Calculated properties

| Compound | Space group | System | Theory | Remark | Result |
|---|---|---|---|---|---|
| La2NiCuO6 | - | film, in (11-20) orientation,, ~11 Å thick, outermost O replaced by N | DFT (PBEsol) | - | mean distance to the nearest neighbour 1.964 Å; height between the outermost atoms 10.38 Å; distance from a replaced site to the nearest atom of the rest of the film 1.688 Å |
| Ti2CoAl(11-20) | R3m, No. 160 | 4.3 Å thick film | DFT (PBEsol) | - | mean distance to the nearest neighbour 2.401 Å; distance between the film's outermost nuclei 2.963 Å; shortest distance between two atoms 2.238 Å |
| Nb3B4(010) | Immm, No. 71 | 4.9 Å thick film | DFT (r2SCAN) | - | mean distance to the nearest neighbour 2.034 Å; distance between the film's outermost nuclei 3.248 Å; shortest distance between two atoms 1.788 Å |
| PtNi2Al3 | P-3m1 | (10-10) surface, 7.2 Å film | DFT (r2SCAN) | - | mean distance to the nearest neighbour 2.437 Å; distance between the film's outermost nuclei 5.939 Å; shortest distance between two atoms 2.349 Å |
| Hf3PTe3(010) | P2_1/m, No. 11 | 9.6 Å thick film | DFT (r2SCAN) | - | mean distance to the nearest neighbour 2.630 Å; distance between the film's outermost nuclei 8.890 Å; shortest distance between two atoms 2.428 Å |
| Ti3Zn2Ga(110) | P4/mmm, No. 123 | 7.9 Å thick film | DFT (r2SCAN) | - | mean distance to the nearest neighbour 2.711 Å; distance between the film's outermost nuclei 6.197 Å; shortest distance between two atoms 2.691 Å |
| Ag4Al3(100) | Immm, No. 71 | 4.6 Å thick film | DFT (r2SCAN) | - | mean distance to the nearest neighbour 2.739 Å; distance between the film's outermost nuclei 3.034 Å; shortest distance between two atoms 2.694 Å |
| YScInAl(110) | F-43m, No. 216 | 5.0 Å thick film | DFT (r2SCAN) | - | mean distance to the nearest neighbour 3.050 Å; distance between the film's outermost nuclei 3.255 Å; shortest distance between two atoms 2.999 Å |
| BaZn3Ga(100) | I4mm, No. 107 | 9.0 Å thick film | DFT (r2SCAN) | - | mean distance to the nearest neighbour 2.720 Å; distance between the film's outermost nuclei 7.094 Å; shortest distance between two atoms 2.463 Å |
| TiMnSb(001) | Pnma, No. 62 | 11.7 Å thick film | DFT (r2SCAN) | doubtful | mean distance to the nearest neighbour 2.703 Å; distance between the film's outermost nuclei 11.00 Å; shortest distance between two atoms 2.611 Å |
| RbKAuAs(110) | Ama2, No. 40 | 12.1 Å thick film | DFT (PBEsol) | - | mean distance to the nearest neighbour 2.892 Å; distance between the film's outermost nuclei 12.92 Å; shortest distance between two atoms 2.421 Å |
| NpI3 (neptunium triiodide) | Cmcm, No. 63 | nanosheet, 3-layer | rVV10 | - | mean distance to the nearest neighbour 3.217 Å; height between the outermost atoms 18.98 Å; mean spacing of the layers 7.014 Å |
| NbAu4 | - | film, in (0001) orientation,, roughly 12 Å in thickness, a {111} face of the cubic parent, outermost gold substituted with nickel | DFT (PBEsol) | - | mean distance to the nearest neighbour 2.678 Å; height between the outermost atoms 8.743 Å; distance from a replaced site to the nearest atom of the rest of the film 2.629 Å |
| PdCuAl2(110) | Fm-3m, No. 225 | 10.6 Å thick film | DFT (r2SCAN) | - | mean distance to the nearest neighbour 2.558 Å; distance between the film's outermost nuclei 8.604 Å; shortest distance between two atoms 2.521 Å |
| Nb6NiCu(100) | I4/mmm, No. 139 | 4.6 Å thick film | DFT (r2SCAN) | - | mean distance to the nearest neighbour 2.574 Å; distance between the film's outermost nuclei 2.362 Å; shortest distance between two atoms 2.481 Å |
| Hf3NbAl2(11-20) | P-3m1, No. 164 | 9.5 Å thick film | DFT (r2SCAN) | - | mean distance to the nearest neighbour 2.811 Å; distance between the film's outermost nuclei 7.328 Å; shortest distance between two atoms 2.775 Å |
| LaSc2Al3(110) | P4/mmm, No. 123 | 7.3 Å thick film | DFT (r2SCAN) | - | mean distance to the nearest neighbour 2.977 Å; distance between the film's outermost nuclei 5.698 Å; shortest distance between two atoms 2.898 Å |
| β-zinc molybdate(110) | - | 7.2 Å thick film | hybrid DFT (HSE06) | - | mean distance to the nearest neighbour 1.793 Å; distance between the film's outermost nuclei 7.853 Å; shortest distance between two atoms 1.685 Å |
| VCr2Pt8(001) | Immm, No. 71 | 5.8 Å thick film | DFT (r2SCAN) | - | mean distance to the nearest neighbour 2.619 Å; distance between the film's outermost nuclei 3.819 Å; shortest distance between two atoms 2.549 Å |
| Ni7Cu2(10-10) | P-62m, No. 189 | 17.6 Å thick film | DFT (PBEsol) | - | mean distance to the nearest neighbour 2.371 Å; distance between the film's outermost nuclei 15.81 Å; shortest distance between two atoms 2.334 Å |
| Ca3Ir2B(100) | C2/c, No. 15 | 4.5 Å thick film | DFT (r2SCAN) | - | mean distance to the nearest neighbour 2.330 Å; distance between the film's outermost nuclei 2.827 Å; shortest distance between two atoms 1.912 Å |
| Ti6Bi2N | - | film, in (0001) orientation,, ≈14-Å-thick layer with the outermost Bi substituted by Sc, indices in the ordered crystal's lattice basis | DFT (PBEsol) | - | mean distance to the nearest neighbour 2.244 Å; height between the outermost atoms 12.29 Å; distance from a replaced site to the nearest atom of the rest of the film 2.978 Å |
| CdTe (cadmium telluride) | Pnma, No. 62 | (001) surface plane, 7.7 Å thick film | hybrid DFT (HSE06) | - | mean distance to the nearest neighbour 2.782 Å; distance between the film's outermost nuclei 5.706 Å; shortest distance between two atoms 2.727 Å |
| WMo | - | film, in (100) orientation,, ~8 Å thick, outermost Mo replaced by Ru | DFT (PBEsol) | - | mean distance to the nearest neighbour 2.610 Å; height between the outermost atoms 5.942 Å; distance from a replaced site to the nearest atom of the rest of the film 2.575 Å |